Computed values

BCl2⁺ + SiCl3 + 2e⁻ channel in electron ionization of gas-phase B(SiCl3)Cl2 by PBE0-D3(BJ)//ωB97X-D3(BJ) (remark: not checked against measurements) → thermochemical threshold energy at 0 K 11.04 eV
InGaZnO4 in the amorphous phase, Zn atom (neighbours O at 1.89, 1.95, 2.01 and 2.04 Å; nearest metal In at 2.99 Å; 3.77 Å from the defect) at interstitial H (charge +1; as a hydroxyl; nearest metals Ga at 2.3 Å, In at 2.6 Å, Ga at 2.6 Å, Zn at 2.7 Å and Ga at 2.9 Å) by r²SCAN (remark: not checked against measurements; a learned potential made the glass; without the cell's charged background, about 0.2 eV higher per unit of positive charge; with the core hole its sign may differ) → initial-state Zn 1s binding-energy shift (relative to its element's mean in the defect-free film) -0.08 eV, initial-state Zn 1s binding-energy shift (relative to the same atom without the defect) 0.36 eV
freestanding ZnO thin film with (10-10) orientation and 6 cation layers derived from the wurtzite structure (P63mc), (2×1) cell, 3 H2O(ads)/34 Å² on each side by PBEsol on r²SCAN+rVV10 geometries (remark: not checked against measurements) → energy relative to the bulk wurtzite (P63mc) phase and free H2O at 0 K -112.6 meV per cation
the reaction Al(CH3)Br2* → AlBr2* + CH3* on Mo(110) by r²SCAN+rVV10//rev-vdW-DF2 (remark: the same calculation in rev-vdW-DF2 missed its lab check; a lower path, on which other bonds change too, may exist; only an estimate, as no saddle converged; a reactant or product has no intact minimum) → energy of the transition state relative to the gas-phase reactant -0.18 eV
otherwise clean Si(001)-2×1, with one Ge atom just under the site, reaction SiH2* → SiH* + H* (decomposition of an adsorbed fragment; the group's H moves to a surface Si atom that is bonded to its site) bridging neighbouring atoms of two dimers in one row (Si and Si), 2.36 nm² cell by r²SCAN+rVV10 (remark: a state with two lone dangling bonds may have a lower, spin-polarized form) → length of the new H-Si bond in the product 1.49 Å
O vacancy holding one H in amorphous In-Ga-Sn-Zn oxide (In:Ga:Sn:Zn = 2:1:1:2), total charge 0, r(H–Zn) = 1.81 Å, r(H–Sn) = 1.90 Å, r(H···O) = 2.72 Å to the nearest O by r²SCAN (remark: a learned potential made the glass) → Bader charge of H -0.49 e
a-SiN:H with 20 at.% H (Si44N62H26 model), one H2O molecule, single-cell bottleneck, center-to-nearest-atom distance 0.76 Å in the pristine glass, closest gas–glass approach 1.76 Å between H and H by r²SCAN+rVV10 (remark: not checked against measurements; the glass is a bond-switching model; for the intact gas, which may also react with the glass; the gas reacts beyond the saddle) → barrier to permeation (highest point of the easiest path through the glass, relative to the free gas) 2.64 eV, barrier to diffusion (highest point of the easiest path through the glass, relative to the lowest site) 3.54 eV, zero-point correction to the barrier to permeation 0.13 eV
aqueous cleavage of the Si-Si bond of Si(OH)-Si at a corner of a ten-atom cage cut from silicon and capped with H, as on a (111) face (a cluster model of silicon) by HF, associative attack at 1 molar etchant, with 3 more water molecules included explicitly by ωB97M-V/C-PCM//B3LYP-D4 (remark: this method missed its lab check) → Gibbs energy of the reactant complex relative to the separated reactants (25 °C) 21.1 kJ/mol, Gibbs energy of the first intermediate relative to the separated reactants (adduct, 25 °C) 72.0 kJ/mol, Gibbs energy of the second intermediate relative to the separated reactants (with the bond broken and a new group on the center, 25 °C) 94.3 kJ/mol, Gibbs energy of the third transition state relative to the separated reactants (2 H transfers, 25 °C) 93.7 kJ/mol, Gibbs energy of the product complex relative to the separated reactants (25 °C) -65.1 kJ/mol
Ga-Zn-O in the amorphous phase (Ga:Zn at. ratio 2:1), O atom (bonded to 3 Ga; 2.91 Å from the defect) at an O vacancy holding one H (charge -1; as H on metal; the missing O was bonded to 2 Ga and 2 Zn; nearest metals Ga at 1.1 Å, Ga at 1.7 Å, Zn at 2.5 Å, Ga at 3.2 Å and Zn at 3.4 Å) by LAK on r²SCAN geometries (remark: such values missed their lab check; a learned potential made the glass; metals trap two of the electrons, and in HSE06 such forms are almost never as stable as charge +1; includes a lasting rearrangement of the glass) → quadrupole coupling C_Q of ¹⁷O 4.47 MHz
AlEt3 adsorbed on 4H-SiC(0001), with one OH on each top Si atom, coverage 1.02 per nm², intact by r²SCAN+rVV10 (remark: an idealized termination) → deformation energy of the surface 0.32 eV, deformation energy of the adsorbate 0.57 eV, interaction energy of the deformed adsorbate and surface -1.81 eV, nonlocal dispersion term of the adsorption energy -0.56 eV
dried amorphous SiO2, with strained, exposed Si and 1.4 free OH per nm², band of the antisymmetric C-H stretch of CH3 bonded to Si (6 modes per cell) at the reacting site after the step O-H* + SiMe3(NMe2) → O-SiMe3* + HNMe2, 1.5 nm² cell by rev-vdW-DF2 (remark: one small patch, and a learned potential made the glass; the product may have lower forms) → mean length of the stretching bonds 1.103 Å
MgZn2-type LuOs2, relaxed using the r2SCAN functional by HSE06 → mean Fermi velocity 3.72 ×10⁵ m/s
the gas-phase reaction RuH2(PF3)4 → RuH(PF3)4 + H by ωB97M(2)//PBE0-D3(BJ) (remark: not checked against measurements) → bond dissociation enthalpy at 298 K 326.3 kJ/mol
HfO2:Er (Pca2₁, 6.25% cation-site substitution, 1.56% of O sites vacant for charge balance), (111) film, 0% biaxial strain, Hf30Er2O63 SQS cell, single domain, axis 1 = long axis, axis 3 ∥ P (fluorite reference) by r²SCAN+rVV10 (remark: not checked against measurements) → piezoelectric constant e33 -1.27 C/m², piezoelectric constant e31 -1.32 C/m², piezoelectric constant e32 -1.36 C/m², piezoelectric constant e15 -0.18 C/m², piezoelectric constant e24 0.62 C/m²
molybdenite (MoS2) in P6_3/mmc, C dopant on a S site (C_S) by DD-RSH-CAM (remark: a further charge may be stable) → highest stable charge 0.00 e, lowest stable charge -1 e
amorphous Al2O3 with 7.2×10¹⁴ OH/cm², reaction [C6H13S]* + MoO2Cl2 → Cl* + [C6H13S]MoO2Cl at a full inhibitor layer of hexanethiol (bound by HexSH + OH* → C6H13S* + H2O; 4.5 per nm²), supercell area of 1.11 nm² by optB88-vdW//r²SCAN+rVV10 (remark: not checked against measurements; one patch of a glass that a learned potential made; the slab has a lower form) → reaction energy (from the separated reactants to the adsorbed products) -0.40 eV